DFT results

HSE06 gives K3AgSnS4 [P2/c] a theoretical least direct gap of 2.15 eV.

r2SCAN+rVV10 gives TaSCl3 [P2/c] a density of 4.39 g/cm³, an energy above competing phases of 79 meV/atom and a cohesive energy of 4.48 eV/atom.

r2SCAN gives K2PdF6 [P-3m1] an energy to give off F2 of 4.31 eV per molecule and a mass that the first step gives off as F2 of 12.7 %.

r2SCAN+U predicts that Be2CoMnO4 [Pc] has a largest altermagnetic splitting of 0.13 eV, a mean altermagnetic splitting of 0.025 eV and a lead of the best altermagnetic order over the best other of 7.5 meV per magnetic atom.